Computed values

ordered MnAl0.5Ga2.5 in C222, orthorhombic / PBEsol+DMFT / computed energy band gap 0.00 eV
AsSe2 in C2/m, monoclinic / HSE06+D3(BJ) / computed energy band gap 1.10 eV